compound; case; functional; remark; Al 2p3/2 core-level binding energy (CLBE, from the surface's pre-adsorption vacuum level, aligned to one measured peak) [eV]
bare α-Al2O3(0001); "surface Al atom (bonded to 6 O; 0.7 Å below the adsorbate-free surface's top heavy atom) beside reacted SF4 (split into F3S (on O) and F (on Al)), coverage 0.73 per nm²"; PBEsol ΔSCF on r²SCAN+rVV10 geometries; "its lab check passed, but had no case like this; its calibration, in a metal, may not carry over; other products may be lower"; 78.34